Computed values

Within DFT-PBEsol, orthorhombic CrLuO₃(1 0 0) surface (8.2 Å film) (remark: not the ground state) is found to have an electron affinity of 3.62 eV.

Within DFT-PBE, MoW₂Si₆(0 1 0) surface [No. 69] (11.8 Å film) is found to have a density of states within about 0.2 eV of the Fermi level of 0.468 states/eV per atom.

Within DFT-PBEsol, Sr₂CN₂Cl₂(1 0 0) surface [No. 12] (9.5 Å film) is found to have a mean distance to the nearest neighbour of 2.030 Å, a distance between the film's outermost nuclei of 7.392 Å and a shortest distance between two atoms of 1.236 Å.

Within DFT-PBEsol, Cd2MgZnTe4 [P-42m] is found to have a theoretical band gap of 1.15 eV.

A neutral platinum-on-aluminum antisite defect (Pt_Al) (next to 6 Al, 3 Cu and 1 Pt) in Al₆CuPt₂ [No. 164] (36-atom cell, from the pure elements) was studied in DFT-PBEsol (remark: doubtful), where its formation energy equals 0.02 eV.

Within DFT-PBEsol, a neutral vacancy on the niobium sublattice (V_Nb) in NbZrC₂ [No. 166] (28-atom cell, from the pure elements) is found to have a formation energy of 7.04 eV.

Within DFT (LDA), lead on the aluminum site (Pb_Al) in wurtzite AlAs (25% Pb) is found to have a lattice constant a of 4.042 Å, a lattice constant c of 7.006 Å, a mean distance from the doped site to its 4 nearest neighbours of 2.768 Å and a change in volume per atom of 10.24 %.

Within rSCAN, Hf substituting for Ti in beta-Ti3Au [Pm-3n] (8.33% Hf) is found to have a density of states within about 0.4 eV of the Fermi level of 0.999 states/eV per atom.